DFT results

Within HSE06 on r²SCAN+rVV10 geometries, a free-standing (100) slab of monoclinic (P21/c) HfO2 with 6 cation layers (after adsorption of 2 HCl per 27 Å² on each of the two surfaces) (remark: not checked against measurements) is found to have an E_surf (mean of both faces, relative to the crystal and free HCl at 0 K) of 0.0 J/m2, an excess energy over the bulk monoclinic (P21/c) polymorph and free HCl molecules at 0 K of -13.5 meV per cation and an energy of adsorption on the initially bare film, per HCl (negative when energetically favoured) of -1.587 eV.
Within LDA on r²SCAN+rVV10 geometries, a free-standing (100) slab of polar orthorhombic (Pca21) ZrO2 with 6 cation layers (polar c axis, 2 NH substituting for O per face in a 26 Å² surface cell) (remark: not checked against measurements) is found to have an E_surf (mean of both faces, relative to the crystal and free NH3 and H2O at 0 K) of 2.9 J/m2, an excess energy over the bulk monoclinic (P21/c) polymorph and free NH3 and H2O molecules at 0 K of 827.8 meV per cation, a parent-crystal ΔE vs. bulk monoclinic (P21/c) of 40.1 meV per cation and a reaction energy ΔE per replacement of O with NH on the pristine film, consuming NH3 and releasing H2O (negative if favourable) of 0.968 eV.
a free-standing (111) film of 5 cation layers cut from monoclinic (P21/c) Hf0.5Zr0.5O2 (Hf and Zr in alternate planes, with 2 H2O taken up on each face per 49 Å² cell) was studied in one-shot HSE06 on r²SCAN+rVV10 orbitals and geometries (remark: the same calculation in r2SCAN+rVV10 missed its lab check), where its E_surf (mean of both faces, relative to the crystal and free H2O at 0 K) equals 0.4 J/m2 and its energy of adsorption on the initially bare film, per H2O (negative when energetically favoured) equals -1.422 eV.